Relaxed structures from a DFT study of interstitial Si near the interface of SiO2 on Si3N4

They can include metastable forms and reference structures, such as a clean host or a free molecule. Learned potentials proposed many of the starting structures, and made any amorphous part.

A periodic cell (H11N81O75Si98, charge -1, net moment 1 μB), relaxed in r2SCAN:
265
Lattice="11.3 0 0 0 11.3 0 0.0291 0.0511 25.4063" pbc="T T T"
O 8.438 8.762 0
O 6.341 10.117 0.16
O 9.02 5.881 0.343
N 1.824 6.486 0.332
Si 6.884 8.584 0.259
N 10.773 7.858 0.405
Si 3.277 9.751 0.359
O 10.498 10.586 0.451
Si 9.681 2.214 0.76
O 4.97 5.918 0.857
N 4.212 8.361 0.852
N 1.714 9.297 0.879
O 11.139 2.913 0.964
Si 1.2 1.972 1.113
N 3.84 11.158 1.137
Si 6.101 4.801 1.156
N 8.352 3.086 1.311
Si 3.491 3.81 1.345
Si 5.57 10.901 1.315
Si 10.041 6.602 1.383
N 6.313 1.038 1.641
O 2.596 2.514 1.727
N 5.093 3.505 1.774
N 6.649 7.939 1.843
N 9.297 0.871 1.942
N 11.235 5.499 1.979
Si 1.551 6.14 1.952
Si 10.646 11.123 2.002
Si 7.809 1.601 2.123
N 0.714 0.865 2.284
N 2.723 4.958 2.325
Si 5.067 8.404 2.405
N 7.134 5.28 2.456
Si 1.356 9.195 2.586
Si 5.55 2.151 2.754
Si 8.074 3.897 2.812
N 5.269 10.041 2.83
N 9.191 7.103 2.879
N 11.034 9.741 2.917
Si 3.821 11.012 2.924
Si 7.437 6.923 2.966
H 10.329 9.014 2.99
N 1.526 7.541 3.058
N 7.102 2.565 3.432
Si 11.021 4.62 3.445
H 3.669 6.868 3.502
N 2.436 10.182 3.518
N 4.362 1.25 3.661
N 9.534 3.852 3.726
N 4.441 7.481 3.713
N 0.915 3.434 3.757
Si 0.752 1.709 3.88
Si 2.42 4.249 3.853
H 9.767 1.884 4.132
N 10.507 1.299 4.484
Si 9.709 6.724 4.525
N 11.215 6.004 4.618
N 6.878 7.388 4.585
N 2.476 5.679 4.721
Si 1.398 6.926 4.713
N 2.013 1.151 4.92
N 3.488 3.531 4.976
Si 3.576 1.87 5.118
N 8.492 5.559 5.108
Si 1.944 10.721 5.105
H 7.463 2.461 5.208
Si 5.299 7.211 5.174
Si 9.082 4.021 5.449
N 0.379 10.423 5.661
Si 10.33 0.316 5.81
N 9.325 7.784 5.831
N 8.132 2.701 5.948
Si 7.846 6.852 5.925
Si 3.369 4.993 5.951
N 4.931 5.665 6.016
N 1.904 7.714 6.189
N 3.146 10.143 6.206
H 5.639 10.706 6.251
N 8.972 10.675 6.274
H 10.925 4.982 6.354
N 10.244 4.282 6.622
N 5.127 8.285 6.553
N 4.259 1.538 6.663
Si 3.412 8.531 6.787
Si 9.36 9.082 6.891
Si 4.397 11.122 6.896
N 10.788 0.84 7.341
N 2.326 5.168 7.341
Si 5.863 5.264 7.428
N 7.065 6.555 7.396
Si 0.423 10.643 7.371
Si 7.543 2.473 7.543
N 6.142 3.544 7.617
Si 1.874 6.789 7.712
N 7.761 9.151 7.75
Si 8.059 10.889 7.767
N 6.872 0.854 7.881
Si 6.386 8.137 7.859
N 10.829 9.279 7.913
N 1.702 0.199 8.119
Si 4.745 2.564 8.061
N 0.659 3.132 8.215
Si 10.323 3.755 8.21
N 3.219 7.672 8.296
Si 0.597 1.473 8.453
N 8.998 2.687 8.488
Si 2.01 4.05 8.596
N 4.332 10.801 8.601
N 3.341 3.11 8.847
N 4.966 5.534 8.838
N 0.621 6.952 8.892
Si 5.723 0.374 9.186
N 8.944 11.155 9.214
Si 0.331 8.618 9.257
Si 4.335 6.997 9.426
Si 2.705 10.947 9.382
N 10.255 4.848 9.524
N 5.653 8.133 9.454
Si 9.476 1.464 9.622
H 5.296 4.951 9.599
N 5.188 1.876 9.652
N 1.784 9.53 9.828
N 11.155 1.319 10.008
N 1.72 4.829 10.111
H 9.413 4.793 10.078
Si 0.266 5.739 10.14
N 6.493 10.658 10.273
Si 3.637 2.254 10.364
N 2.626 0.902 10.566
Si 8.071 11.199 10.679
H 8.856 7.112 10.755
N 10.943 8.758 10.808
Si 5.872 9.157 10.81
N 8.413 1.603 10.949
N 3.855 6.476 11.005
Si 2.901 5.002 11.323
Si 1.185 9.312 11.427
Si 0.747 1.112 11.495
Si 9.978 7.591 11.578
N 3.617 3.44 11.673
N 11.147 6.293 11.746
O 7.049 8.787 11.886
N 4.47 9.161 11.875
N 0.95 10.762 12.249
Si 3.728 7.641 12.266
N 8.657 10.823 12.273
N 2.019 8.053 12.361
Si 8.968 1.251 12.516
N 10.611 1.649 12.655
O 2.164 5.439 12.725
O 5.503 4.633 12.913
Si 1.105 6.667 12.872
Si 7.408 9.963 12.988
N 6.049 11.061 13.031
N 9.529 8.208 13.091
Si 4.378 3.486 13.251
H 9.988 9.091 13.285
Si 4.593 10.216 13.284
O 7.355 6.683 13.42
O 3.297 11.141 13.5
O 7.85 1.766 13.619
O 5.192 2.187 13.743
N 4.602 7.012 13.704
Si 1.721 10.834 13.747
Si 5.957 5.921 13.758
Si 6.394 1.148 13.973
Si 11.291 1.86 14.153
Si 8.301 7.79 14.18
O 0.792 3.248 14.437
O 3.377 3.835 14.532
O 0.752 6.96 14.456
O 1.077 0.73 14.585
N 7.538 9.306 14.602
O 1.5 9.505 14.626
N 4.826 9.495 14.869
O 10.086 1.622 15.212
O 6.333 5.245 15.196
Si 4.467 7.868 15.196
Si 2.054 3.497 15.43
O 9.014 7.101 15.424
Si 1.489 8.096 15.385
O 6.416 0.452 15.464
Si 6.274 10.11 15.602
O 2.982 7.609 15.751
O 2.37 2.167 16.326
O 5.526 7.336 16.336
O 1.454 4.618 16.508
Si 6.309 5.936 16.644
Si 10.101 2.105 16.726
O 10.233 3.706 16.725
O 0.86 8.408 16.847
Si 9.149 6.869 16.985
O 10.558 6.135 17.243
O 6.138 9.922 17.224
O 1.831 10.877 17.204
Si 0.025 4.724 17.312
Si 1.64 1.183 17.394
O 8.71 1.683 17.362
O 7.747 6.134 17.386
O 0.065 1.496 17.528
O 5.481 4.93 17.559
O 9.261 8.251 17.8
Si 1.31 9.533 17.942
O 4.738 2.66 18.4
Si 5.737 3.885 18.745
Si 5.91 10.663 18.652
O 6.892 0.611 18.78
O 2.335 1.532 18.809
Si 7.941 1.798 18.753
O 11.221 9.828 18.761
O 7.223 3.246 18.883
O 0.192 4.424 18.888
O 2.51 8.965 18.923
O 4.464 0.054 18.975
Si 10.088 8.681 19.127
Si 3.887 1.558 19.221
O 6.273 9.59 19.823
O 8.982 1.504 19.943
O 5.468 4.772 20.06
O 8.91 9.276 20.079
O 3.685 6.823 20.226
Si 2.562 8.027 20.281
Si 0.204 4.455 20.492
Si 0.287 7.509 20.501
O 3.89 2.178 20.719
O 1.555 3.648 20.837
Si 7.525 9.566 20.86
Si 4.615 5.736 21.031
O 0.178 5.982 21.038
O 10.187 3.83 21.212
Si 8.941 0.764 21.376
Si 2.971 3.251 21.506
O 7.696 11.041 21.528
O 11.18 8.653 21.599
O 2.955 8.897 21.638
O 10.326 11.257 21.564
O 3.695 4.668 21.837
O 5.641 6.481 22.016
O 7.289 8.488 22.026
Si 11.014 10.056 22.374
O 8.802 1.951 22.464
Si 9.847 3.171 22.659
O 1.212 10.575 22.741
O 2.643 2.472 22.861
Si 6.749 7.246 22.906
Si 2.311 9.415 23.029
O 11.241 2.553 23.164
O 8 6.273 23.264
O 10.1 9.626 23.621
Si 1.387 2.88 23.764
O 9.234 4.128 23.806
O 1.402 4.564 23.838
O 1.448 8.238 23.785
O 3.693 6.501 24.025
O 3.4 9.896 24.126
N 6.117 7.721 24.428
Si 8.287 5.245 24.494
Si 2.54 5.465 24.596
H 9.584 1.692 24.836
O 1.573 1.809 24.97
O 6.87 4.709 25.097
O 3.374 4.204 25.197
Si 4.691 7.144 25.176
Si 9.968 9.286 25.182
Si 1.137 8.023 25.361

A periodic cell (H11N81O75Si98, charge +4), relaxed in r2SCAN:
265
Lattice="11.3 0 0 0 11.3 0 0.0291 0.0511 25.4063" pbc="T T T"
O 6.289 10.236 0.094
N 1.868 6.44 0.222
Si 7.032 8.825 0.203
O 8.561 9.094 0.235
O 9 5.943 0.287
Si 5.273 7.276 0.343
Si 3.248 9.749 0.349
O 10.682 10.685 0.348
N 10.771 7.86 0.364
Si 9.607 2.198 0.653
O 5.027 5.769 0.668
N 1.693 9.249 0.797
O 11.08 2.857 0.852
N 4.185 8.403 0.925
Si 1.138 1.917 1.008
Si 6.193 4.645 1.017
N 3.793 11.163 1.112
Si 3.498 3.806 1.21
N 8.315 3.087 1.289
Si 5.521 10.982 1.287
Si 10.024 6.612 1.355
O 2.553 2.524 1.468
N 6.293 1.078 1.624
N 5.091 3.459 1.659
N 6.5 7.873 1.668
N 9.255 0.833 1.821
N 11.236 5.51 1.92
Si 1.575 6.115 1.891
Si 10.654 11.162 1.951
Si 7.796 1.598 2.117
N 2.756 4.938 2.248
N 0.714 0.885 2.264
N 7.119 5.254 2.355
Si 5.019 8.541 2.507
Si 1.331 9.189 2.545
Si 5.532 2.176 2.742
Si 8.072 3.896 2.801
N 9.133 7.135 2.807
N 11.011 9.745 2.833
N 5.288 10.151 2.831
Si 7.392 6.865 2.91
Si 3.775 11.074 2.918
N 1.536 7.533 2.987
H 10.287 9.044 2.952
N 7.087 2.578 3.423
Si 11.012 4.638 3.409
H 3.523 7.079 3.496
N 2.413 10.182 3.488
N 4.309 1.308 3.639
N 0.918 3.454 3.685
N 9.525 3.874 3.715
N 4.383 7.554 3.721
Si 0.731 1.735 3.844
Si 2.431 4.261 3.798
H 9.756 1.958 4.12
N 10.474 1.319 4.426
Si 9.669 6.773 4.473
N 6.808 7.409 4.486
N 11.171 6.045 4.557
N 2.442 5.691 4.67
Si 1.364 6.936 4.673
N 1.982 1.166 4.896
N 3.46 3.556 4.965
N 8.44 5.608 5.02
Si 3.533 1.9 5.134
Si 1.898 10.742 5.091
H 7.427 2.511 5.212
Si 5.249 7.22 5.165
Si 9.042 4.084 5.442
N 0.331 10.454 5.651
Si 10.285 0.358 5.772
N 9.265 7.844 5.766
Si 3.315 5.02 5.933
Si 7.797 6.9 5.855
N 8.083 2.774 5.955
N 4.884 5.685 5.986
N 1.868 7.732 6.145
N 3.086 10.192 6.223
N 8.92 10.736 6.253
H 10.848 5.1 6.376
N 5.085 8.311 6.522
H 5.547 10.721 6.452
N 10.163 4.404 6.644
N 4.171 1.589 6.711
Si 3.367 8.567 6.749
Si 9.306 9.133 6.853
Si 4.275 11.183 6.998
N 10.748 0.902 7.298
N 2.294 5.213 7.348
N 7.023 6.599 7.329
Si 5.82 5.303 7.4
Si 0.373 10.692 7.367
Si 7.485 2.533 7.548
N 6.079 3.584 7.644
Si 1.826 6.841 7.7
N 7.722 9.2 7.725
Si 8 10.942 7.747
Si 6.356 8.18 7.821
N 6.813 0.916 7.923
N 10.77 9.324 7.908
Si 4.691 2.609 8.117
N 1.641 0.267 8.153
N 0.6 3.215 8.229
Si 10.26 3.85 8.224
N 3.156 7.758 8.273
Si 0.536 1.554 8.399
N 8.943 2.763 8.496
Si 1.97 4.11 8.625
N 4.216 10.905 8.726
N 4.924 5.603 8.802
N 3.298 3.168 8.931
N 0.592 6.992 8.917
Si 5.68 0.429 9.249
N 8.906 11.215 9.187
Si 0.221 8.646 9.271
Si 4.296 7.073 9.363
N 5.623 8.196 9.421
Si 2.592 11.034 9.459
Si 9.406 1.526 9.595
N 10.207 4.914 9.563
H 5.283 5.05 9.573
N 5.125 1.919 9.743
N 1.659 9.614 9.87
N 11.091 1.362 9.971
H 9.394 4.808 10.152
N 1.698 4.857 10.17
Si 0.236 5.777 10.174
N 6.492 10.691 10.296
Si 3.608 2.375 10.47
N 2.419 1.081 10.71
Si 8.077 11.216 10.671
Si 5.85 9.195 10.794
N 3.807 6.581 10.944
N 10.833 8.739 10.852
N 8.429 1.619 10.989
H 8.733 7.074 11.017
Si 2.922 5.094 11.341
Si 0.635 0.966 11.38
Si 1.074 9.307 11.442
Si 9.921 7.57 11.722
N 3.764 3.608 11.787
N 11.125 6.294 11.801
N 4.399 9.308 11.803
O 6.956 8.762 11.957
Si 3.639 7.789 12.131
N 0.881 10.761 12.277
N 8.683 10.795 12.254
N 1.947 8.104 12.37
Si 9.046 1.227 12.511
N 10.743 1.683 12.621
O 2.219 5.506 12.763
Si 1.098 6.666 12.882
Si 7.402 9.975 12.989
N 6.058 11.115 13.058
Si 4.562 10.319 13.243
N 9.578 8.184 13.301
Si 4.481 3.617 13.419
H 10.068 9.069 13.423
N 4.524 7.199 13.537
O 3.222 11.175 13.536
O 5.662 4.782 13.558
O 7.994 1.686 13.702
O 5.316 2.275 13.718
Si 1.648 10.826 13.786
Si 6.465 1.193 13.996
Si 5.898 6.295 13.965
Si 0.085 1.993 14.145
O 7.455 6.712 14.052
O 1.129 3.224 14.208
O 0.757 6.909 14.473
Si 8.435 7.978 14.545
O 0.923 0.677 14.629
N 7.538 9.444 14.643
O 3.52 3.887 14.739
O 1.457 9.488 14.667
N 4.807 9.563 14.857
Si 4.345 7.972 15.033
O 10.272 2.291 15.267
Si 1.44 8.057 15.379
O 6.361 0.536 15.511
Si 2.131 3.445 15.467
Si 6.256 10.2 15.583
O 5.553 6.874 15.7
O 2.979 7.637 15.792
O 9.14 7.78 15.991
O 2.345 2.03 16.275
O 1.402 4.504 16.532
Si 10.264 1.994 16.842
O 0.775 8.256 16.843
O 10.233 5.702 17.02
O 8.78 1.497 17.16
Si 6.063 6.381 17.23
O 6.115 9.829 17.181
O 0.07 0.902 17.266
Si 1.677 0.943 17.303
O 5.678 4.832 17.298
Si 9.224 6.915 17.345
O 2.039 10.623 17.291
Si 0.101 4.694 17.534
O 7.603 6.586 17.592
O 10.637 3.294 17.721
Si 1.34 9.317 17.929
O 5.003 7.299 18.121
Si 8.001 1.684 18.539
O 4.675 2.75 18.468
O 7.309 3.146 18.61
Si 5.863 3.83 18.578
Si 5.858 10.668 18.557
O 6.872 0.577 18.65
O 2.268 1.489 18.712
O 9.787 7.604 18.707
O 4.408 0.063 18.757
O 2.574 8.441 18.755
O 0.097 9.658 18.894
O 0.56 5.205 19.018
Si 3.819 1.532 19.14
Si 3.75 7.463 19.058
Si 10.142 8.895 19.622
O 9.03 1.416 19.74
O 5.817 4.871 19.844
O 8.698 9.608 19.825
O 6.09 9.662 19.834
O 3.773 6.476 20.293
Si 0.621 4.866 20.599
O 3.81 1.891 20.711
O 1.858 3.842 20.791
Si 7.403 9.754 20.814
Si 4.949 5.484 21.049
O 10.721 8.793 21.155
Si 8.843 0.937 21.268
O 10.538 4.322 21.255
O 0.981 6.316 21.348
Si 3.116 3.106 21.512
O 7.558 11.24 21.478
O 10.143 0.07 21.671
O 4.219 4.271 21.779
O 2.737 8.437 21.811
O 5.715 6.479 22.043
O 7.28 8.601 21.956
O 8.763 2.335 22.079
Si 10.822 10.039 22.214
Si 1.966 7.08 22.323
Si 9.956 3.369 22.467
O 1.098 10.465 22.48
O 2.602 2.443 22.866
O 11.189 2.404 22.872
Si 6.835 7.332 22.88
Si 2.226 9.472 22.983
O 2.841 6.083 23.205
O 8.085 6.36 23.197
O 1.312 8.13 23.639
O 10.161 9.485 23.571
Si 1.241 2.64 23.696
O 9.394 4.233 23.717
O 1.112 4.249 24.08
O 3.288 9.889 24.088
Si 8.37 5.281 24.398
Si 2.303 5.253 24.515
N 6.292 7.835 24.451
H 9.437 1.748 24.702
O 1.377 1.534 24.867
O 6.963 4.665 24.947
O 3.434 4.258 25.049
Si 10.097 9.375 25.177
Si 1.12 7.948 25.352

A periodic cell (H11N81O75Si98, charge +4), relaxed in r2SCAN:
265
Lattice="11.3 0 0 0 11.3 0 0.0291 0.0511 25.4063" pbc="T T T"
O 6.289 10.246 0.089
N 1.867 6.468 0.207
Si 7.043 8.843 0.217
O 9.036 5.937 0.292
Si 5.282 7.29 0.343
O 8.567 9.124 0.273
Si 3.24 9.768 0.34
O 10.699 10.699 0.345
N 10.771 7.891 0.407
O 5.049 5.774 0.635
Si 9.618 2.214 0.652
O 11.088 2.888 0.842
N 4.197 8.42 0.915
N 1.712 9.271 0.857
Si 1.149 1.953 1.011
Si 6.216 4.651 0.994
N 3.797 11.18 1.111
Si 3.505 3.848 1.181
N 8.317 3.1 1.279
Si 5.521 10.993 1.281
Si 10.041 6.633 1.367
O 2.565 2.563 1.46
N 6.302 1.086 1.616
N 5.1 3.471 1.622
N 6.503 7.882 1.672
N 9.272 0.855 1.822
N 11.251 5.526 1.927
Si 1.589 6.135 1.878
Si 10.674 11.176 1.945
Si 7.803 1.609 2.109
N 2.778 4.967 2.243
N 0.726 0.912 2.262
N 7.126 5.265 2.342
Si 5.017 8.555 2.503
Si 1.343 9.205 2.568
Si 5.533 2.193 2.721
Si 8.078 3.908 2.794
N 9.134 7.136 2.818
N 5.292 10.164 2.829
Si 7.394 6.872 2.911
N 11.021 9.775 2.852
Si 3.778 11.088 2.914
N 1.538 7.544 3.002
H 10.295 9.077 2.972
N 7.088 2.594 3.412
Si 11.023 4.647 3.407
H 3.513 7.113 3.498
N 2.425 10.199 3.508
N 4.313 1.325 3.629
N 0.933 3.466 3.679
N 9.533 3.878 3.708
N 4.386 7.565 3.719
Si 0.741 1.748 3.847
Si 2.447 4.274 3.786
H 9.762 1.951 4.109
N 10.487 1.332 4.437
Si 9.668 6.768 4.478
N 6.808 7.404 4.491
N 11.172 6.044 4.568
N 2.446 5.696 4.673
Si 1.363 6.938 4.675
N 1.986 1.178 4.907
N 3.471 3.563 4.958
N 8.438 5.598 5.026
Si 3.542 1.908 5.128
Si 1.904 10.753 5.1
H 7.423 2.511 5.209
Si 5.245 7.223 5.164
Si 9.046 4.074 5.436
N 0.336 10.457 5.658
Si 10.289 0.358 5.772
N 9.261 7.835 5.774
Si 3.315 5.02 5.932
Si 7.794 6.89 5.858
N 8.082 2.767 5.952
N 4.882 5.688 5.991
N 1.866 7.729 6.154
N 3.082 10.191 6.239
N 8.921 10.732 6.251
H 10.857 5.078 6.369
N 5.081 8.31 6.527
H 5.546 10.72 6.455
N 10.168 4.388 6.64
N 4.173 1.589 6.711
Si 3.363 8.565 6.756
Si 9.301 9.128 6.853
Si 4.274 11.182 7
N 10.742 0.895 7.306
N 7.021 6.595 7.335
N 2.294 5.205 7.35
Si 5.817 5.3 7.401
Si 0.369 10.686 7.371
Si 7.483 2.529 7.545
N 6.079 3.581 7.646
Si 1.825 6.834 7.702
N 7.716 9.199 7.725
Si 7.997 10.938 7.741
Si 6.351 8.176 7.819
N 6.811 0.911 7.927
N 10.765 9.317 7.912
Si 4.691 2.604 8.117
N 1.636 0.26 8.16
N 0.598 3.208 8.237
Si 10.258 3.842 8.223
N 3.154 7.75 8.282
Si 0.532 1.547 8.402
N 8.939 2.757 8.499
Si 1.969 4.102 8.625
N 4.214 10.9 8.73
N 4.922 5.593 8.808
N 3.295 3.158 8.934
N 0.589 6.982 8.921
N 8.902 11.205 9.186
Si 5.678 0.423 9.25
Si 0.214 8.635 9.271
Si 4.293 7.062 9.367
N 5.619 8.187 9.424
Si 2.589 11.023 9.46
Si 9.401 1.516 9.593
N 10.204 4.907 9.563
H 5.287 5.041 9.576
N 5.125 1.913 9.747
N 1.653 9.602 9.874
N 11.087 1.352 9.974
N 1.697 4.849 10.173
H 9.392 4.795 10.153
Si 0.234 5.767 10.174
N 6.484 10.681 10.302
Si 3.604 2.362 10.469
N 2.417 1.067 10.717
Si 8.071 11.202 10.667
Si 5.842 9.184 10.794
N 10.826 8.722 10.857
N 8.421 1.604 10.989
N 3.81 6.568 10.955
H 8.725 7.058 11.027
Si 2.92 5.081 11.344
Si 0.632 0.948 11.377
Si 1.068 9.29 11.443
Si 9.916 7.553 11.728
N 3.761 3.593 11.791
N 11.121 6.278 11.806
N 4.391 9.294 11.812
O 6.943 8.745 11.961
Si 3.631 7.775 12.139
N 0.876 10.743 12.28
N 8.674 10.775 12.252
N 1.94 8.088 12.378
Si 9.036 1.206 12.508
N 10.731 1.653 12.618
O 2.218 5.491 12.769
Si 1.093 6.648 12.886
Si 7.391 9.96 12.986
N 6.047 11.099 13.066
Si 4.549 10.308 13.247
N 9.568 8.159 13.314
Si 4.472 3.595 13.42
H 10.053 9.047 13.433
O 3.208 11.161 13.548
O 5.646 4.768 13.577
N 4.507 7.187 13.56
O 7.989 1.662 13.708
O 5.315 2.26 13.724
Si 1.634 10.801 13.791
Si 6.46 1.175 14.003
Si 5.878 6.281 13.974
Si 0.071 1.955 14.137
O 7.431 6.696 14.08
O 1.132 3.171 14.178
O 0.756 6.886 14.481
O 0.894 0.637 14.643
Si 8.419 7.964 14.553
N 7.527 9.431 14.643
O 3.51 3.851 14.742
O 1.448 9.465 14.68
N 4.791 9.555 14.864
Si 4.328 7.968 15.052
O 10.259 2.269 15.257
Si 2.114 3.405 15.446
Si 1.429 8.034 15.39
O 6.352 0.517 15.521
Si 6.246 10.18 15.582
O 5.528 6.888 15.75
O 2.969 7.63 15.821
O 9.102 7.768 16.012
O 2.312 2.001 16.282
O 1.363 4.473 16.48
Si 10.229 1.966 16.828
O 0.757 8.223 16.857
O 10.198 5.678 17.006
O 8.735 1.492 17.141
O 6.105 9.785 17.18
O 0.031 0.874 17.271
Si 1.639 0.915 17.308
O 5.671 4.799 17.272
Si 6.042 6.353 17.251
O 2.001 10.592 17.307
Si 9.199 6.892 17.357
Si 0.071 4.658 17.485
O 7.575 6.565 17.626
O 10.599 3.269 17.698
Si 1.289 9.296 17.942
O 4.966 7.176 18.252
O 4.633 2.717 18.416
Si 7.977 1.659 18.534
Si 5.821 3.787 18.543
Si 5.84 10.639 18.545
O 6.844 0.555 18.641
O 7.268 3.119 18.64
O 2.24 1.454 18.719
O 9.77 7.562 18.721
O 4.382 11.326 18.709
O 2.533 8.409 18.804
O 0.054 9.63 18.906
O 0.581 5.138 18.954
Si 3.8 1.49 19.111
Si 3.721 7.472 19.142
Si 10.1 8.861 19.64
O 9.021 1.39 19.715
O 5.721 4.862 19.802
O 6.054 9.649 19.837
O 8.653 9.582 19.791
Si 0.668 4.81 20.531
O 3.698 6.535 20.5
O 3.861 1.853 20.68
O 1.922 3.793 20.723
Si 7.383 9.751 20.806
Si 5.034 5.384 21.136
O 10.596 4.307 21.231
O 1.134 6.271 21.176
O 10.654 8.75 21.166
Si 8.858 0.919 21.253
Si 3.133 3.034 21.495
O 7.554 11.238 21.459
O 10.145 11.337 21.635
O 4.241 4.206 21.821
Si 2.427 6.898 21.841
O 2.774 8.47 21.807
O 7.26 8.592 21.94
O 8.792 2.333 22.042
O 5.787 6.419 22.065
Si 10.819 10.006 22.216
Si 9.985 3.364 22.449
O 1.095 10.421 22.415
O 2.602 2.386 22.837
O 11.205 2.395 22.868
Si 6.884 7.342 22.909
Si 2.162 9.399 23.038
O 2.925 6.141 23.147
O 8.144 6.387 23.203
O 10.1 9.52 23.573
Si 1.259 2.661 23.681
O 9.413 4.239 23.683
O 1.254 8.26 23.763
O 1.152 4.297 23.956
O 3.27 9.91 24.086
Si 8.414 5.289 24.398
Si 2.303 5.33 24.456
N 6.317 7.845 24.456
H 9.451 1.765 24.699
O 1.394 1.581 24.87
O 6.992 4.682 24.922
O 3.407 4.307 25.022
Si 10.101 9.387 25.181
Si 1.122 8.001 25.364
